According to DFT (PBEsol), LaH2F in P6/mmm (uniaxial [11-20] strain of -2%) has an avg. transverse strain ε_T of 0.338 %.